r2SCAN with HSE06's shift predicts that amorphous Ge9Se80S11 (remark: a learned potential made the glass; this method failed a lab check: Tauc gap, between like materials) has a theoretical E_Tauc of 1.643 eV.

r2SCAN with HSE06's shift gives Ge₂₈As₂₉Se₄₃ glass (at.%) (remark: a learned potential made the glass; this method failed a lab check: Tauc gap, between like materials) a theoretical E_Tauc of 1.249 eV.

r2SCAN with HSE06's shift gives SnO₂–Ga₂O₃–In₂O₃ glass (85.7 mol% SnO₂, 9.7 mol% Ga₂O₃, 4.6 mol% In₂O₃) (remark: a learned potential made the glass) a theoretical E_Tauc of 2.358 eV and a RI at 633 nm of 2.029.

r2SCAN with HSE06's shift predicts that amorphous Ge26Se74 (remark: a learned potential made the glass; this method failed a lab check: Tauc gap, between like materials) has a theoretical E_Tauc of 1.791 eV.

r2SCAN with HSE06's shift gives BaO-SiO2-Al2O3-MgO glass (molar ratio 35.6:34.5:14.9:14.9) (remark: a learned potential made the glass) a theoretical E_Tauc of 5.446 eV and a RI at 633 nm of 1.665.

r2SCAN with HSE06's shift gives (HfO₂)₀.₇₅₈(La₂O₃)₀.₁₃(Lu₂O₃)₀.₁₁₂ glass (remark: a learned potential made the glass) a theoretical E_Tauc of 5.490 eV and a RI at 633 nm of 2.045.

r2SCAN with HSE06's shift gives Ga₅Ge₁₆Se₇₉ glass (at.%) (remark: a learned potential made the glass; this method failed a lab check: Tauc gap, between like materials) a theoretical E_Tauc of 1.657 eV.

r2SCAN with HSE06's shift gives Ge₃₃As₈Te₅₉ glass (at.%) (remark: a learned potential made the glass; this method failed a lab check: Tauc gap, between like materials) a theoretical E_Tauc of 0.460 eV.